DFT results

Q: What does r2SCAN give for osmium replacing hafnium in m-hafnium oxide (charge -2) (remark: such values missed their lab check, which had only other elements; the frozen core may make Hf's shifts 10 to 20% too large)?
A: The hafnium 4f initial-state core-level shift (CLS) in binding energy with respect to the pristine crystal, for the one atom with the lower value among 2 inequivalent types 3.9 Å from the center of the defect is -0.63 eV and the initial-state chemical shift of the hafnium 4f binding energy, referenced to the perfect lattice, for the atom with the higher value of 2 distinct kinds lying 3.9 Å from the centre of the defect is -0.51 eV.